Calculated properties

At the transition-state theory on r2SCAN+rVV10 (no better than guessing on published processes) level, the initial uptake of tetrakis(dimethylamido)hafnium after the inhibitor (dimethylamino)trimethylsilane (100 Pa; a full layer wherever it stays) on clean Mo(110) vs. amorphous HfO$_{2}$ with 6.7 OH/nm² (precursor pressure of 10 Pa) (remark: this method missed its lab check on sticking probabilities; first steps on ideal surfaces, not a film's selectivity; one patch of a glass that a learned potential made; the limits are for a further step that takes 1 s or no time; this approach missed its lab check on selectivity; uptake on HfO2 is rough; uptake on Mo(110) may be too high) shows a lower bound on the base-10 logarithm of the uptake rate on Mo(110) relative to HfO$_{2}$ at 150 °C of -9.1, a lower bound on the base-10 logarithm of the uptake rate on Mo(110) relative to HfO$_{2}$ at 250 °C of -7.2, an upper limit of the common logarithm of the uptake rate on Mo(110) divided by that on HfO$_{2}$, 150 °C of 3.8 and an upper limit of the common logarithm of the uptake rate on Mo(110) divided by that on HfO$_{2}$, 250 °C of 3.5.